DFT results

compound, space group, case, theory, remark, result
Pd4GeSi, P4/mmm, -, r2SCAN, doubtful, average DOS within approximately ±0.2 eV of the Fermi level 0.371 states/eV per atom
YScAu, "I4mm, tetragonal", -, AM05, -, average DOS within approximately ±0.2 eV of the Fermi level 1.714 states/eV per atom; Fermi-surface average of vF 2.021 10⁵ m/s
Ru2N, P63/mmc, -, HSEsol, -, average DOS within approximately ±0.2 eV of the Fermi level 0.691 states/eV per atom
Rh₃PtGa₂, "P3̄m1, trigonal", -, HSE06, -, average DOS within approximately ±0.2 eV of the Fermi level 0.373 states/eV per atom
ordered Hf₀.₅Zr₀.₅B, "Amm2, orthorhombic", -, PBEsol, -, average DOS within approximately ±0.2 eV of the Fermi level 0.669 states/eV per atom; Fermi-surface average of vF 3.695 10⁵ m/s; G_Hill 145.6 GPa; aggregate Young's modulus Y (VRH) 347.3 GPa; direction-averaged Drude plasma frequency 4.971 eV; direction-averaged resistivity scaling figure of merit (ρ0λ) 9.268 10⁻¹⁶ Ω m²
AuPd, "Pmmn, orthorhombic", -, r2SCAN+SOC, -, average DOS within approximately ±0.2 eV of the Fermi level 0.722 states/eV per atom
Zr₂RhHg, "P4/mmm, tetragonal", -, MN12-SX, -, average DOS within approximately ±0.2 eV of the Fermi level 0.823 states/eV per atom
Ta3MoSiP3, Amm2, -, HSE06, -, average DOS within approximately ±0.2 eV of the Fermi level 0.190 states/eV per atom
AlB2-type VB₂, -, +4.5% shear strain between [0001] and [1-100], LDA, -, average DOS within approximately ±0.2 eV of the Fermi level 0.390 states/eV per atom; Fermi-surface average of vF 5.026 10⁵ m/s; E_strained − E_unstrained 12.00 meV atom⁻¹; shearing stress 11.36 GPa
Sn₃MnO, "Pm3̄m, cubic", -, PBEsol+SOC, -, average DOS within approximately ±0.2 eV of the Fermi level 0.493 states/eV per atom; largest local spin magnetic moment μ_spin 4.026 Bohr magnetons; largest orbital moment magnitude on any atom 0.027 Bohr magnetons
HfTiMoNi, "P4mm, tetragonal", on the lattice of HfTiMoPd, r2SCAN, -, "average DOS within approximately ±0.2 eV of the Fermi level 0.835 states/eV per atom; Fermi-surface average of vF 3.430 10⁵ m/s; direction-averaged Drude plasma frequency 4.444 eV; in-plane Drude plasma frequency 4.712 eV; ħω_p,c 3.852 eV; direction-averaged resistivity scaling figure of merit (ρ0λ) 10.51 10⁻¹⁶ Ω m²"
MgHf₂In, "Fm3̄m, cubic", -, r2SCAN, -, average DOS within approximately ±0.2 eV of the Fermi level 0.704 states/eV per atom; Fermi-surface average of vF 3.741 10⁵ m/s